DFT results

| Formula | Symmetry | Case | Theory | Result | observed |
|---|---|---|---|---|---|
| orthorhombic MgO4Se | Cmcm, #63 | lattice fixed to that of MgCrO4 | r2SCAN0 | computed smallest direct gap 6.277 eV | - |
| triclinic Cs2K2Co3O5 (cesium potassium cobalt oxide) | P-1, #2 | - | r2SCAN | magnetic moment 0.00 μ_B/atom | - |
| cubic CoCuAl intermetallic | F-43m, #216 | under biaxial strain of +0.5% in the (111) plane | EAM (force field) | cell volume per atom 15.3 Å³/atom | - |
| 3C-CSi | F-43m, #216 | - | HSE03 | computed band-gap energy 2.05 eV | band gap = 2.4 eV (3C, indirect, low temperature) |